Calculated properties

Within r2SCAN+rVV10, the reaction Ti-O + H2 → Ti-H + H-O of one molecule with one Ti-O bond in glassy SrTiO<sub>3</sub> (at one 1.99 Å bond picked as typical, with the attacked Ti bonded to 5 O, and the leaving O to 2 Ti and 2 Sr at angles of 86°, 97° and 101° to the bond, at the transition state) (remark: a learned potential made the glass; other bonds change too; reducing the cations instead may be far more favourable) is found to have a net Bader charge of the titanium atom under attack of 2.15 e, a net Bader charge on the departing O of -1.25 e, a Bader charge q of the attacking H from the incoming molecule of -0.36 e and a Bader charge q(H) of the transferred atom of 0.28 e.